First-principles data

At the r2SCAN meta-GGA level, the Sr$_{3}$Ti/ZrO$_{2}$ interface (remark: a learned potential made the glass) shows a Φ$_{m}$ of the separated electrode of 2.78 eV.